| crystal | symmetry | system | functional | surface energy per unit area [J m⁻²] |
|---|---|---|---|---|
| Y₆PSe₃S₂(010) | C2/m, no. 12 | 5.9 Å slab | PET-OMat-S (machine-learned potential) | 0.8 |